P63/mmc Hf(0001) on P-4m2 HgCdTe2(001) [zincblende (100)] was studied in r2SCAN+rVV10 (remark: this method failed a lab check: work of separation), where its work of separation equals 2.12 J/m².